Computed values

Zr(NEtMe)4 adsorbed on amorphous Al2O3 with 7.2 OH per nm², 0.45 intact molecules per nm² / rev-vdW-DF2//r²SCAN+rVV10 (remark: not checked against measurements; one small patch, and a learned potential made the glass; the surface is metastable, as it has a lower form; at best metastable, as a reacted form is lower in r2SCAN+rVV10; a bond of the surface opens) / adsorption energy E_ads (negative = exothermic) -1.57 eV
SiF4 adsorbed on β-Si3N4(0001) with 6.0 F and 6.0 NH per nm², coverage 0.67 per nm², intact / r²SCAN+rVV10 (remark: not checked against measurements) / adsorption energy E_ads (negative = exothermic) -0.36 eV
adsorbed BH3 on amorphous SiO2 at an OH coverage of 4.1 groups per nm², 0.69 intact molecules per nm² / HSE06-D3//r²SCAN+rVV10 (remark: the same calculation in r2SCAN+rVV10 missed its lab check; one small patch, and a learned potential made the glass; counts from the monomer, though the vapour can be largely dimers; the surface is metastable, as it has a lower form; at best metastable, as a reacted form is lower in r2SCAN+rVV10) / adsorption energy E_ads (negative = exothermic) -1.01 eV
SiH2(NMe2)2 adsorbed on Si(100)-(2×1), with one H on each dimer atom, 0.85 intact molecules per nm² / RPBE-D3//r²SCAN+rVV10 (remark: not checked against measurements) / adsorption energy E_ads (negative = exothermic) -0.45 eV